Computed values

formula	symmetry	functional	energy of formation [eV per atom]
KCdWTe₂Cl₃	R3, rhombohedral	r²SCAN+rVV10	-1.10
Cs₃CuGeTe₄	P2₁2₁2₁, orthorhombic	r2SCAN	-0.77
MgAlTi₆N₈	Fm3̄m, cubic	PBEsol	-1.71
BaY2S4	Pnma	r2SCAN	-2.49
FeAl₂(PO₄)₃	P1̄, triclinic	r²SCAN+U	-2.68
ZnGa3Al3	R3	PBEsol	0.03
Nb₂CoB₂	Immm, orthorhombic	r2SCAN	-0.64
Cr₂SiO₅	P1̄, triclinic	r2SCAN	-2.63